Within r2SCAN meta-GGA, a neutral O interstitial in Ge2Si5C [Amm2] (32-atom cell, from the pure elements) is found to have a formation energy of -3.26 eV.
La_Ir^{×} in Ir3La8Te4Se [No. 166] (32-site supercell, all Δμ = 0 relative to the elemental phases) was studied in DFT (PBEsol), where its formation energy equals 3.28 eV.
Ga_i^{×} in defect stannite zinc selenogallate [No. 121] (35-site supercell, all Δμ = 0 relative to the elemental phases) was studied in DFT (PBEsol), where its formation energy equals 2.35 eV.
Within SevenNet-0 (machine-learned potential), a neutral F vacancy (site 6 of 6) in AuSb2F12 [P-1] (30-atom cell, from the pure elements) (remark: doubtful: it includes the strain energy of another functional's geometry) is found to have a formation energy of 2.29 eV.
A neutral Pd vacancy (site 3 of 5) in MnPd14Ag [P4/mmm] (32-atom cell, from the pure elements) was studied in DFT (PBEsol), where its formation energy equals 1.64 eV.
Vac_Mo^{×} (site 2 of 2) in Mo2WTaC4 [No. 156] (32-site supercell, all Δμ = 0 relative to the elemental phases) was studied in r2SCAN meta-GGA, where its formation energy equals 5.73 eV.
A neutral Nb vacancy in K3TiNb2O9 [P-3m1] (30-atom cell, from the pure elements) was studied in MACE-MPA-0 (machine-learned potential), where its formation energy equals 14.90 eV.
Within BEEF-vdW, Cu_Al^{×} in AlCuRh2 [No. 123] (32-site supercell, all Δμ = 0 relative to the elemental phases) (remark: doubtful: it includes the strain energy of another functional's geometry) is found to have a formation energy of 2.54 eV.
A neutral Nb-on-Zr antisite (site 1 of 3) in Zr3Nb3C2N4 [P4mm] (48-atom cell, from the pure elements) was studied in r2SCAN meta-GGA, where its formation energy equals 1.61 eV.
Li_i^{×} in Pt3SeS3Te2 [No. 156] (36-site supercell, all Δμ = 0 relative to the elemental phases) was studied in WC (remark: doubtful: it includes the strain energy of another functional's geometry), where its formation energy equals -0.90 eV.
Xe_i^{×} in AgMgKS2 [No. 13] (40-site supercell, all Δμ = 0 relative to the elemental phases) was studied in DFT (PBEsol), where its formation energy equals 1.78 eV.
Within DFT-LDA, Sn_Ge^{×} (site 5 of 5) in SnGe11 [No. 21] (24-site supercell, μ_Sn at the Sn-rich limit) (remark: doubtful: it includes the strain energy of another functional's geometry) is found to have a formation energy of 0.10 eV.
Within r2SCAN meta-GGA, a neutral Co vacancy in Ti5Co [P63/mmc] (36-atom cell, Ti-rich) is found to have a formation energy of 1.19 eV.
Within r2SCAN meta-GGA, a neutral Se vacancy (site 2 of 7) in WMo3SSe7 [P3m1] (36-atom cell, from the pure elements) (remark: doubtful: it includes the strain energy of another functional's geometry) is found to have a formation energy of 2.98 eV.
Within r2SCAN+SOC, Vac_In^{×} (next to 3 Ag and 6 In) in In2Ag3Au3 [No. 156] (32-site supercell, all Δμ = 0 relative to the elemental phases) (remark: doubtful: it includes the strain energy of another functional's geometry) is found to have a formation energy of -0.24 eV.
Vac_Ti^{×} in TiHf5N6 [No. 187] (48-site supercell, all Δμ = 0 relative to the elemental phases) was studied in r2SCAN+SOC (remark: doubtful: it includes the strain energy of another functional's geometry), where its formation energy equals 4.12 eV.
Vac_Al^{×} (next to 5 Al, 4 Co and 4 Pt) in Al5Ni2PtCo2 [No. 99] (40-site supercell, all Δμ = 0 relative to the elemental phases) was studied in DFT (PBEsol), where its formation energy equals 2.27 eV.
Vac_P^{×} (site 1 of 2) in Al4NP3 [No. 38] (32-site supercell, all Δμ = 0 relative to the elemental phases) was studied in LAK (remark: doubtful: it includes the strain energy of another functional's geometry), where its formation energy equals 3.46 eV.
P_i^{×} in antimony monophosphide (SbP) [No. 2] (36-site supercell, μ_Sb at the Sb-rich limit) was studied in rVV10 (remark: doubtful: a label or description may not fit the structure that was computed), where its formation energy equals 0.97 eV.
Within MS0, a neutral Pt interstitial in Y3Pt12Ga [P4/mmm] (32-atom cell, from the pure elements) (remark: doubtful: it includes the strain energy of another functional's geometry) is found to have a formation energy of 2.11 eV.
Within vdW-DF, a neutral Zn vacancy in Cu7Zn [Fm-3m] (32-atom cell, Cu-rich) (remark: doubtful: it includes the strain energy of another functional's geometry) is found to have a formation energy of 0.87 eV.
Within HSE06 hybrid DFT, a neutral N interstitial in CaPt2O4 [P42/mmc] (28-atom cell, from the pure elements) (remark: doubtful: it includes the strain energy of another functional's geometry) is found to have a formation energy of 0.96 eV.
Within r2SCAN meta-GGA, Vac_O^{×} (3-fold site) in grattarolaite (Fe3PO7) (33-site supercell, all Δμ = 0 relative to the elemental phases) (remark: not the ground state) is found to have a formation energy of 3.61 eV.
A neutral P vacancy (site 1 of 3) in Ga4P3Sb [P3m1] (32-atom cell, from the pure elements) was studied in r2SCAN meta-GGA (remark: doubtful), where its formation energy equals 2.31 eV.